First-principles data

Crystal & System & Theory & Remark & Isotropic component of the aluminum-27 hyperfine interaction [MHz] & ²⁷Al dipolar hyperfine coupling b (A_∥ = a_iso + 2b) [MHz] \\
\hline
wurtzite aluminum nitride & C-Zn pair (C(N)–Zn(Al)), charge -1, spin 1/2, about C3v symmetry, nucleus: Al with 4 N at 1.85 to 1.90 Å, 3.74 Å from the atom with the most spin, mean of 6 alike & r²SCAN on HSE06 geometries & the isotropic part lacks core polarization & -1.38 & 0.32 \\